OH-terminated amorphous SiO2 (4.1 OH nm⁻²), diethylzinc adsorbed on a full inhibitor layer of (dimethylamino)trimethylsilane (bound by SiMe3(NMe2) + H* → SiC3H9* + C2H7N; 2.8 per nm²), less one molecule per cell,, 1.45 nm² surface unit cell; ωB97M-V//r²SCAN+rVV10 (remark: not checked against measurements; one patch of a glass that a learned potential made; the slab has a lower form); molecular adsorption energy (negative if bound): -0.84 eV